First-principles data

| formula | space group | case | method | D(E) averaged from about 0.4 eV below to about 0.4 eV above E<sub>F</sub> [states/eV per atom] |
|---|---|---|---|---|
| V<sub>4</sub>InC<sub>2</sub>As | P-6m2 | substitutional titanium on the vanadium site (Ti<sub>V</sub>) (site 2 of 2), 1 in 16 | SOGGA | 0.588 |